Simulation summary

cubic SiC (carborundum) in F4̄3m, #216, As_Si at the Si core of the Lomer edge dislocation, Burgers vector 1/2⟨110⟩, line along ⟨110⟩, glide plane (001), core structure: 5/7 ring, one defect per 12.3 Å of line by HSE06 on r2SCAN geometries (remark: the same calculation in r2SCAN missed its lab check in Si; the crystal between the cell's cores is strongly sheared) → binding energy to the dislocation in charge state +1 (positive = attractive) 0.73 eV
Si in Fd-3m, interstitial Ca at the Lomer edge dislocation, Burgers vector 1/2⟨110⟩, line along ⟨110⟩, glide plane (001), core structure: 5/7 ring, one defect per 15.4 Å of line by dielectric-dependent r2SCAN hybrid on r2SCAN geometries (remark: the same calculation in r2SCAN missed its lab check; the crystal between the cell's cores is strongly sheared) → binding energy to the dislocation in charge state +2 (positive = attractive) 2.53 eV